First-principles data

Within r2SCAN on r2SCAN+rVV10 geometries, a surface Ti atom (bonded to 5 O, and to O of the adsorbate; 0.7 Å below the adsorbate-free surface's top heavy atom) beside intact adsorbed hexafluoroacetylacetone (enol) on bare (101) surface of anatase TiO₂ (adsorption density 0.86 nm⁻²) (remark: at best metastable, as a reacted form is lower) is found to have a Bader charge of Ti (ground state) of 2.32 e.
A surface Ti atom (bonded to 8 Si, and to O and C of the adsorbate; 0.1 Å above the adsorbate-free surface's top heavy atom) beside reacted Co(CO)3(NO) (split into C3CoO3 (on Si and Ti), N (on Si and Ti) and O (on Si and Ti)) on pristine C54 TiSi₂(001) (adsorption density 0.64 nm⁻²) was studied in r2SCAN on r2SCAN+rVV10 geometries (remark: the thin slab distorts; the surface is metastable, as it has a lower form; other products may be lower), where its Bader charge of Ti (ground state) equals 1.36 e and its Bader charge of Ti (with the core hole, counting its charge) equals 0.96 e.
A surface Ti atom (bonded to 9 Ti, and to Cl of the adsorbate; 0.1 Å below the adsorbate-free surface's top heavy atom; one of 4 alike) beside reacted HfCl4 (split into Cl2Hf (on Ti) and 2 × Cl (on Ti)) on clean Ti(0001) (adsorption density 0.84 nm⁻²) was studied in r2SCAN on r2SCAN+rVV10 geometries (remark: other products may be lower), where its Bader charge of Ti (ground state) equals 0.09 e, its Bader charge of Ti (with the core hole, counting its charge) equals -0.53 e and its range of the initial-state Ti 2p3/2 shifts over the like atoms (highest less lowest) equals 0.07 eV.
Within r²SCAN, La incorporated on the Sr sublattice neighboring the Ti vacancy in tetragonal SrTiO₃ [No. 140] (charge -3, atom: Ti with 6 O at 1.78 to 2.05 Å, 3.9 Å from the defect) is found to have a Bader charge of Ti (ground state) of 2.24 e and a change in the Bader charge of Ti (from the perfect crystal) of -0.05 e.
Within r2SCAN on r2SCAN+rVV10 geometries, a Ti atom (in Cl3Ti; bonded to 3 Cl, and to As of the surface) of the adsorbed product of the step TiCl4 → TiCl3* + Cl* on clean InAs(110) slab (adsorption density 0.64 nm⁻²) (remark: the product may have lower forms; less sure, as electrons probably drifted into a level that the hole pulls down) is found to have a Bader charge of Ti (with the core hole, counting its charge) of 1.47 e and an adsorbate's gain of Bader electrons with the core hole (which overstates the charge transfer) of 0.96.